Relaxed structures from a DFT study of the aqueous equilibrium [Mn(C2O4)(H2O)4] + C2O4²⁻ ⇌ [Mn(C2O4)2(H2O)2]²⁻ + 2 H2O; ligand, in any protonation state: oxalate

They can include metastable forms and fragments. Learned potentials proposed many of the starting structures.

A dissolved species (4 C, 4 H, 1 Mn and 10 O atoms, charge -2, sextet), relaxed in B3LYP-D4 in a continuum of water:
19
pbc="F F F"
Mn -0.003 0.113 0.065
O 0.334 -1.913 0.77
C 1.54 -2.234 1.021
O 1.928 -3.338 1.437
C 2.607 -1.101 0.77
O 2.139 0.004 0.343
O 3.803 -1.345 0.997
O -2.142 0.126 -0.266
C -2.539 -0.091 -1.457
O -3.721 -0.114 -1.836
C -1.398 -0.349 -2.514
O -1.716 -0.576 -3.693
O -0.211 -0.301 -2.056
O 0.299 2.316 -0.429
O -0.46 0.75 2.203
H 0.32 0.818 2.777
H -0.509 2.768 -0.722
H 0.642 2.862 0.296
H -0.913 1.604 2.292

A dissolved species (4 C, 6 H, 1 Mn and 11 O atoms, charge -2, sextet), relaxed in B3LYP-D4 in a continuum of water:
22
pbc="F F F"
Mn -0.096 -0.175 0.41
O 1.817 0.675 -2.297
C 1.003 1.531 -2.771
O 1.311 2.51 -3.477
C -0.513 1.342 -2.429
O -0.806 0.96 -1.252
O -1.341 1.597 -3.324
O -1.872 -1.356 0.769
C -2.675 -0.914 1.654
O -3.744 -1.445 1.996
C -2.237 0.429 2.355
O -1.134 0.922 1.952
O -2.971 0.911 3.233
O 0.998 -1.419 1.984
O 1.784 1.074 0.437
O 0.811 -1.515 -1.157
H 0.467 -2.161 2.317
H 1.524 -2.094 -0.846
H 2.06 1.024 -0.507
H 1.252 -0.801 -1.698
H 1.837 -1.817 1.7
H 2.526 0.721 0.952

A dissolved species (4 C, 2 H, 1 Mn and 9 O atoms, charge -2, sextet), relaxed in B3LYP-D4 in a continuum of water:
16
pbc="F F F"
Mn 0.178 -0.033 0.006
O -1.001 -0.376 3.954
C -0.614 -0.072 2.818
O -0.539 -0.864 1.818
C -0.165 1.411 2.533
O 0.206 1.645 1.335
O -0.197 2.236 3.458
O -0.959 0.79 -1.584
C -1.244 0 -2.547
O -1.892 0.298 -3.56
C -0.703 -1.472 -2.39
O -0.055 -1.7 -1.314
O -0.93 -2.293 -3.289
O 2.354 -0.034 -0.211
H 2.728 -0.309 -1.065
H 2.833 0.773 0.038

A dissolved species (4 C, 4 H, 1 Mn and 10 O atoms, charge -2, sextet), relaxed in B3LYP-D4 in a continuum of water:
19
pbc="F F F"
Mn 0.116 -0.207 -0.03
O 1.852 3.399 1.2
C 1.362 2.271 1.027
O 0.899 1.82 -0.07
C 1.291 1.28 2.25
O 0.78 0.14 2.001
O 1.726 1.656 3.35
O -1.998 0.214 0.252
C -2.721 0.214 -0.795
O -3.946 0.419 -0.835
C -1.959 -0.078 -2.143
O -0.709 -0.299 -2.028
O -2.602 -0.077 -3.206
O 2.062 -1.026 -0.879
O -0.171 -2.393 0.536
H -0.303 -2.983 -0.223
H 2.62 -0.352 -1.299
H -0.937 -2.551 1.11
H 2.636 -1.447 -0.218

A dissolved species (4 C, 2 H, 1 Mn and 9 O atoms, charge -2, sextet), relaxed in B3LYP-D4 in a continuum of water:
16
pbc="F F F"
Mn 0.067 -0.159 -0.022
O 2.11 3.114 1.466
C 1.507 2.061 1.217
O 0.997 1.742 0.089
C 1.326 0.993 2.361
O 0.695 -0.063 2.022
O 1.793 1.232 3.484
O -1.956 -0.729 0.259
C -2.69 -0.753 -0.787
O -3.892 -1.051 -0.82
C -1.961 -0.363 -2.128
O -0.73 -0.048 -2.005
O -2.603 -0.384 -3.188
O 1.425 -1.806 -0.496
H 2.271 -1.837 -0.021
H 1.643 -1.947 -1.432

A dissolved species (4 C, 8 H, 1 Mn and 12 O atoms, charge -2, sextet), relaxed in B3LYP-D4 in a continuum of water:
25
pbc="F F F"
Mn 0.652 -0.254 -0.154
O -2.832 -0.207 -1.853
C -1.989 0.667 -2.193
O -2.044 1.898 -1.93
C -0.745 0.173 -2.958
O 0.256 -0.182 -2.248
O -0.783 0.148 -4.203
O -1.046 1.719 2.722
C -0.915 0.472 2.85
O -1.841 -0.383 2.822
C 0.522 -0.065 3.002
O 1.14 -0.35 1.921
O 0.993 -0.19 4.148
O 2.707 0.614 -0.556
O -1.302 -1.309 0.223
O -0.088 1.864 0.086
O 1.57 -2.313 -0.423
H 2.978 0.586 -1.488
H 3.435 0.195 -0.069
H -1.985 -1.034 -0.427
H -1.659 -1.093 1.113
H -0.802 2.065 -0.558
H -0.473 2.004 0.979
H 2.057 -2.63 0.355
H 2.195 -2.395 -1.162

A dissolved species (4 C, 4 H, 1 Mn and 10 O atoms, charge -2, sextet), relaxed in B3LYP-D4 in a continuum of water:
19
pbc="F F F"
Mn 0.06 -0.091 0.056
O -1.654 -1.324 0.524
C -2.464 -1.567 -0.429
O -3.494 -2.256 -0.349
C -2.091 -0.916 -1.815
O -1.029 -0.215 -1.82
O -2.834 -1.12 -2.79
O 1.722 1.177 -0.504
C 1.615 2.416 -0.228
O 2.47 3.287 -0.458
C 0.265 2.84 0.466
O -0.561 1.894 0.676
O 0.094 4.035 0.759
O 0.768 -0.457 2.194
O 1.359 -1.851 -0.573
H 1.069 -1.36 2.384
H 0.964 -2.72 -0.396
H 1.503 0.115 2.467
H 2.238 -1.886 -0.164

A dissolved species with 12 outer waters (4 C, 28 H, 1 Mn and 22 O atoms, charge -2, sextet), relaxed in B3LYP-D4 in a continuum of water:
55
pbc="F F F"
Mn 0.303 0.944 -0.072
O 0.355 -0.919 1.097
C 1.492 -1.344 1.452
O 1.723 -2.449 1.987
C 2.691 -0.371 1.187
O 2.423 0.627 0.448
O 3.791 -0.623 1.707
O -1.81 0.843 -0.543
C -2.152 0.19 -1.583
O -3.304 0.095 -2.036
C -0.974 -0.519 -2.336
O -1.249 -1.283 -3.286
O 0.186 -0.248 -1.919
O 0.905 2.791 -1.153
O 0.119 2.184 1.781
H 0.893 2.78 1.79
H 0.152 3.412 -1.339
H 1.519 3.272 -0.561
H -0.673 2.758 1.953
O 3.929 -4.079 1.885
H 4.491 -3.936 2.661
H 3.23 -3.385 1.948
O -1.216 4.392 -1.702
H -1.975 4.037 -1.174
H -1.101 5.306 -1.4
O -2.096 3.684 2.282
H -1.889 4.628 2.355
H -2.589 3.591 1.43
O -5.297 1.877 -1.337
H -5.896 1.458 -0.701
H -4.62 1.186 -1.543
O 5.72 1.342 1.495
H 5.777 1.717 2.387
H 5.019 0.649 1.563
O -3.597 -2.299 -4.286
H -2.815 -1.87 -3.865
H -4.359 -1.884 -3.857
O 2.637 3.3 1.031
H 3.462 3.748 1.269
H 2.87 2.355 0.889
O 2.128 -6.252 2.046
H 2.824 -5.559 2.009
H 1.296 -5.733 2.063
O 0.841 -2.578 -4.525
H 0.095 -2.108 -4.079
H 0.416 -3.108 -5.216
O -3.119 3.161 -0.172
H -2.653 2.289 -0.245
H -4.019 2.946 -0.504
O -0.103 -4.477 2.077
H -0.535 -4.482 2.945
H 0.507 -3.695 2.099
O -1.564 -2.783 0.265
H -1.241 -3.521 0.819
H -0.949 -2.06 0.512

A dissolved species with 12 outer waters (4 C, 28 H, 1 Mn and 22 O atoms, charge -2, sextet), relaxed in B3LYP-D4 in a continuum of water:
55
pbc="F F F"
Mn -0.374 0.496 0.774
O -0.183 -1.669 1.174
C 0.996 -2.112 1.305
O 1.326 -3.316 1.328
C 2.111 -1.019 1.442
O 1.685 0.18 1.403
O 3.297 -1.36 1.567
O -2.415 0.381 0.012
C -2.593 0.147 -1.226
O -3.688 0.036 -1.798
C -1.273 0.002 -2.059
O -1.348 -0.126 -3.297
O -0.205 0.035 -1.381
O 0.217 2.586 0.273
O -1.165 1.182 2.726
H -0.746 2.049 2.94
H 1.128 2.591 -0.115
H 0.285 3.088 1.116
H -2.135 1.343 2.665
O -1.951 -3.113 -0.468
H -1.408 -2.512 0.084
H -1.547 -3.983 -0.271
O 2.696 2.067 3.079
H 3.493 2.462 2.693
H 2.422 1.37 2.432
O 4.783 0.926 0.613
H 4.088 1.448 0.161
H 4.305 0.157 0.989
O 0.826 0.508 -4.899
H 0.631 1.393 -5.243
H 0.043 0.274 -4.345
O 0.383 3.445 2.895
H 0.336 4.279 3.384
H 1.285 3.063 3.057
O 2.255 0.34 -2.481
H 1.988 0.503 -3.411
H 1.385 0.135 -2.057
O 3.71 -4.632 1.791
H 3.404 -5.551 1.758
H 2.9 -4.097 1.625
O -3.41 -0.012 -5.118
H -4.269 -0.005 -4.67
H -2.753 -0.057 -4.386
O -3.879 1.34 2.049
H -3.475 1.008 1.209
H -4.132 2.257 1.861
O -0.368 -5.297 0.44
H 0.222 -4.6 0.819
H -0.772 -5.725 1.21
O 2.749 2.386 -0.802
H 3.082 3.172 -1.26
H 2.61 1.702 -1.513
O -5.901 0.188 -0.109
H -5.54 0.509 0.734
H -5.112 0.139 -0.699
